Computed values

C6H8As2 (P2_1/c) by rVV10 => harmonic average of the effective mass of holes over crystal directions 0.445 m₀, shear modulus (VRH average) 4.63 GPa, polycrystalline Young's modulus (Hill) 12.44 GPa, νH 0.343